Calculated properties

formula	symmetry	system	theory	remark	result
sphalerite-type ZnO with Na and B occupying 16.7% and 16.7% of the cation sublattice, respectively	-	zero external stress, random alloy modelled by one Zn$_{32}$Na$_8$B$_8$O$_{48}$ SQS	HSE06 on r2SCAN+rVV10 geometries	not checked against measurements	energy relative to the wurtzite phase 17.8 meV per formula unit
In-Ga-Zn oxide (amorphous, 3:1:2 metal atomic ratio)	-	O atom (bonded to 3 In and 1 Ga; 3.87 Å from the defect) at an O vacancy holding one H (charge +1; as H on metal; the missing O was bonded to 1 In and 2 Zn; nearest metals Zn at 1.9 Å, Zn at 2.0 Å, In at 2.1 Å, In at 3.3 Å and Ga at 3.4 Å)	LAK on r2SCAN geometries	such values missed their lab check; a learned potential made the glass	quadrupole coupling C_Q of ¹⁷O -2.41 MHz
reaction of 5 Ti(CH$_3$)Cl$_3$(g) with 11 Si$_2$H$_6$(g) to give Ti$_5$Si$_3$(s), 15 SiH$_3$Cl(g), 4 SiH$_4$(g) and 5 CH$_4$(g)	-	-	optB88-vdW//rev-vdW-DF2	this method missed its lab check, putting depositions too far uphill	electronic reaction energy -3.66 eV; reaction free energy with each gas at 1 bar (200 °C) -6.80 eV; reaction free energy with each gas at 1 bar (300 °C) -7.50 eV; reaction free energy with each gas at 1 bar (400 °C) -8.16 eV
vapor-phase conversion of YCl$_3$ and Zn(C$_2$H$_5$)$_2$ into Y(C$_2$H$_5$)Cl$_2$ and Zn(C$_2$H$_5$)Cl by exchange of ligands	-	-	PBE0-D3(BJ)//ωB97X-D3(BJ)	not checked against measurements	reaction enthalpy at 298 K 59.2 kJ/mol
Zr substituting for Al near the a-ZrO$_2$/a-Al$_2$O$_3$ interface	-	0.8 Å from interface 1 in a-Al$_2$O$_3$, coordinated by 5 O	HSE06	one site in one model; includes a wider rearrangement of the stack; not converged with the cell's size; this method missed its lab check	effective correlation energy U (charge 0) 0.13 eV
clean ($\bar{1}$11)-oriented monoclinic HfO$_2$ surface	-	C atom (bonded to H, 2 C and Zr; one of 5 alike) of intact adsorbed ZrCp(NMe2)3, areal coverage of 0.76 per square nanometer	HSE06 ΔSCF on r2SCAN+rVV10 geometries	its lab check passed, but had no case like this	core-level C 1s binding energy (from the vacuum level of the adsorbate-free surface, calibrated to one measured line) 289.85 eV
Co(0001) (clean surface)	-	ordered monolayer of the phosphonic acid C12H24F3O3P (R-PO(OH)2 → RPO3H* + ½ H2, R = 12,12,12-trifluorododecyl), coverage 4.76 molecules nm⁻², 1 per surface cell	rev-vdW-DF2	-	number of gauche bonds in the tails 0 per cell; mean number of bonds to the surface 2 per molecule; mean bond length from the molecule's O to the surface's Co 2.05 Å
baddeleyite (zirconia)	-	$\mathrm{Al_{Zr}}$–$\mathrm{H_{i}}$ complex, charge +1, spin 1/2, about C1 symmetry, nucleus: Zr with 7 O at 2.02 to 2.33 Å, 2.14 Å from the atom with the most spin	HSE06	a lower, rearranged state exists; the isotropic part is numerically unsure by about 3 MHz; the isotropic part lacks core polarization	principal ⁹¹Zr hyperfine value (smallest in size) 12.0 MHz; principal ⁹¹Zr hyperfine value (middle in size) 13.2 MHz; principal ⁹¹Zr hyperfine value (largest in size) 14.1 MHz
α-cristobalite SiO2(101) with 4.9 single silanols per nm²	-	band of the umbrella of CH3 bonded to N (mixed with the antisymmetric deformation of CH3 bonded to N; 6 modes per cell) at the reacting site after the step La-O-H* + Hf(NMe2)4 → La-O-Hf(NMe2)3* + HNMe2 (earlier: LaCp3 binds at O-H and loses Cp as CpH, then H2O replaces the grafted group's Cp with OH, releasing CpH (twice)), 1.6 nm² cell	rev-vdW-DF2	not checked against measurements; other bonds also changed, which the equation doesn't show; the product may have lower forms	infrared intensity (per cell, field normal to the surface) 1.7 km/mol
Si$_3$H$_8$(ads) → SiH$_3$SiH$_2$SiH$_2$(ads) + H(ads) on Si-terminated NiSi$_2$(111), CH$_2$CHCH$_2$-precovered at 5.2 nm⁻²	-	cell cross-section 1.15 nm^2	optB88-vdW//rev-vdW-DF2	the same calculation in rev-vdW-DF2 missed its lab check on clean surfaces' barriers; the surface itself rearranges; the layer has a lower arrangement that the search missed; the search may have missed a lower arrangement of the layer; the barrier may be too low, as DFT didn't follow the whole path	activation barrier from the adsorbed reactant 2.15 eV; reverse activation barrier from the separately adsorbed products 2.21 eV
niobium disilicide	P6$_2$22	self-supporting film (orientation (0001), thickness 1.76 nm), 8-atomic-layer film with current flowing along [11$\bar{2}$0] at 300 K	r2SCAN	not checked against measurements	ballistic conductance per width (Fermi level shifted by -0.2 eV) 9.41 G₀/nm; ballistic conductance per width (Fermi level shifted by -0.1 eV) 9.20 G₀/nm; ballistic conductance per width (Fermi level shifted by +0.1 eV) 9.38 G₀/nm; ballistic conductance per width (Fermi level shifted by +0.2 eV) 8.76 G₀/nm
a Si vacancy near the interface of SiO2 on Si(111)	-	8.0 Å into the Si from interface 1, at a site bonded to 4 Si, Fermi level at the VBM of Si, against Si	HSE06	one site in one model; not checked against measurements	formation energy (charge +2) 4.20 eV; formation energy (charge +1) 4.04 eV; formation energy (charge 0) 4.03 eV; formation energy (charge -2) 5.73 eV